First-principles data

compound, space group, system, theory, remark, result
tetragonal CoZn2MnSe4, #111, uniaxially strained by +0.75% along [001], TM, -, largest spin moment on one atom 4.140 μB
rhombohedral ZrMnF6, #148, -, DFT-HSE06, -, largest spin moment on one atom 4.662 μB
VMoF6, R-3, +2.25% uniaxial strain along [11-20], DFT-HSE06, -, "largest spin moment on one atom 2.002 μB; energy relative to the unstrained cell 0.745 meV/atom; uniaxial stress, positive in tension 0.787 GPa"
rhombohedral CrRbS2, #160, -1% biaxial strain parallel to (10-10), rVV10+U, -, largest spin moment on one atom 3.185 μB
rhombohedral CrRbF6, #148, -, DFT (LDA), -, largest spin moment on one atom 0.936 μB
rhombohedral SnNiF6, #148, "[0001] axis strained by -3%, remaining dimensions unchanged", r2SCAN-L, -, "largest spin moment on one atom 1.737 μB; energy relative to the unstrained cell 4.174 meV/atom; uniaxial stress, positive in tension -3.093 GPa"
rhombohedral RuPdF6, #148, -1% biaxial strain parallel to (0001), DFT-HSE06, -, largest spin moment on one atom 1.719 μB
monoclinic Fe2Sb2O7, #12, -, DFT-HSE06, not the ground state, largest spin moment on one atom 3.704 μB
GdSiO, C2/m, -1% uniaxial strain along [11-20], DFT-HSE06, -, "largest spin moment on one atom 6.931 μB; energy relative to the unstrained cell 0.964 meV/atom; uniaxial stress, positive in tension -1.735 GPa"
rhombohedral ErCsS2, #166, -2.4% biaxial strain parallel to (0001), DFT-r2SCAN, -, largest spin moment on one atom 2.802 μB
tetragonal CuPd2Nb, #123, -, MGGAC, "doubtful: a missing or small moment may come from starting with too little spin, or none", largest spin moment on one atom 0.004 μB
NaFeI4, I-4, -, DFT-PBEsol, -, largest spin moment on one atom 3.541 μB